Q: What does HSE06 ΔSCF on r2SCAN+rVV10 geometries give for a C atom (in C2H6Ga; bonded to 3 H and Ga; one of 2 alike) of reacted GaMe3 (split into C2H6Ga (on Si) and CH3 (on Si)) on bare Si(100) in the p(2×2) buckled-dimer reconstruction (θ = 0.85 nm⁻²) (remark: not checked against measurements; other products may be lower)?
A: The C 1s core-electron binding energy shift (ΔCEBE) from C attached to 3 H and one Ga in gaseous Me3Ga is -0.72 eV.

Task: estimate the r2SCAN on HSE06 geometries result for a substitutional N impurity at the O site adjacent to a substitutional Mg impurity at the Si site in α-quartz silicon(IV) oxide in P3221, #154 (charge +2, spin 1/2, about C1 symmetry, nucleus: Si with 4 O at 1.59 to 1.70 Å, 2.71 Å from the atom with the most spin).
Answer: Voronoi spin population of the atom 0.005 electrons

Task: estimate the r2SCAN+rVV10 result for the reaction Si-CH3 + NH3 → Si-NH2 + CH4 of one molecule with one Si-CH3 bond in amorphous porous organosilicate (SiCOH) with a 2:3 molar ratio of methyl groups to silicon (Si27C18O45H54 structural model) (one representative 1.84 Å Si–C bond, first shell of attacked Si: 3 O + 1 C, of leaving C: 3 H + 1 Si at 109°, 111° and 112° from the bond, values for the reacted structure) (remark: the glass is a bond-switching model).
Answer: Si(attacked)–N(molecule) distance 1.70 Å

Task: estimate the r²SCAN result for a Ga atom (neighbours O at 1.89, 1.90, 1.93 and 1.94 Å; H at 1.76 Å; nearest metal Zn at 2.81 Å; 1.76 Å from the defect) at interstitial H (charge -1; as H on metal; nearest metals Ga at 1.8 Å, In at 2.0 Å, Ga at 2.9 Å, In at 2.9 Å and In at 3.0 Å) in InGaZnO4 in the amorphous phase (remark: not checked against measurements; a learned potential made the glass; usually not the lowest form at this charge; without the cell's charged background, about 0.2 eV higher per unit of positive charge; with the core hole its sign may differ).
Answer: Ga 1s binding energy shift in the initial-state approximation, relative to the Ga mean in the pristine film 0.17 eV and Ga 1s binding energy shift in the initial-state approximation, relative to the same atom without the defect -0.12 eV

Task: estimate the r2SCAN+rVV10 result for a Si dangling bond (three C back-bonds) near the nitrided SiO2/4H-SiC(0001) and (000-1) interfaces (0.7 Å into the 4H-SiC from interface 1, the Si face, (0001), of 4H-SiC against nitrided SiO2, total charge 0, reaction: Si-H + H2O → Si-OH + H2) (remark: one path at one site in one model; not checked against measurements).
Answer: energy of the initial state with respect to a lone neutral passivated site and a free H2O molecule 0.00 eV, energy at the top of the reaction barrier, taking the isolated uncharged passivated site plus H2O in vacuum as zero 1.38 eV and energy of the final state with respect to the neutral passivated site alone and a free H2O molecule -1.24 eV

Task: estimate the LDA result for a rutile cell of 16 TiO2 formula units with 2 Ti replaced with Al and 1 O atom removed (lowest arrangement found, (110) film at -2% biaxial strain, space group Fmm2, the ideal rutile cell's axes a ≤ b) (remark: not checked against measurements; the rutile cell can't hold a distortion that may lower it; for one orientation of the dopants; the cell is polar, so this may be a frozen ferroelectric's response; undoped rutile TiO2 comes out much too soft; includes local shifts around the defects).
Answer: ionic dipole moment per unit volume from formal charges 2.0 μC/cm²

Task: estimate the r2SCAN-D4/SMD//B3LYP-D4 result for the aqueous cleavage of the Ti-N bond of Ti(OOH)(OH)2-NHTi(OH)3 (a cluster model of titanium nitride in peroxide) by water (3 further explicit waters, in pure water, hydrolysis) (remark: this method missed its lab check; includes the metal's uptake of water; the metal may hold too few waters; forms with a further bridge, which can be much lower, were left out).
Answer: relative Gibbs energy of the pre-reactive complex (25 °C, separated reactants as zero) -16.0 kJ mol⁻¹, free energy of activation (ΔG‡) measured from the separate reactants for Ti-N bond rupture accompanied by Ti-O bond formation and hydrogen transfer at 25 °C 3.0 kJ mol⁻¹ and ΔG of the product complex vs. separated reactants (25 °C) -87.2 kJ mol⁻¹

Task: estimate the transition-state theory on rev-vdW-DF2//r2SCAN+rVV10 (no better than guessing on published processes) result for the initial uptake of tricarbonyl(trimethylenemethane)ruthenium after the inhibitor acetic acid (100 Pa; a full layer wherever it stays) on H-terminated Si(100)-(2×1) (one H per dimer atom) vs. a-SiO2 (4.1 OH/nm²) (precursor supplied at 10 Pa) (remark: this method missed its lab check on sticking probabilities; first steps on ideal surfaces, not a film's selectivity; one patch of a glass that a learned potential made; the limits are for a further step that takes 1 s or no time; the reference surface relaxed to a lower form; the slab has a lower form; this approach missed its lab check on selectivity; uptake on H-terminated Si is rough; uptake on SiO2 may be too high).
Answer: lower-bound log10 uptake selectivity (rate on H-terminated Si over rate on SiO2) at 150 °C 2.9 and upper bound on log10 of the ratio of the uptake rate on H-terminated Si to that on SiO2 at 150 °C 4.2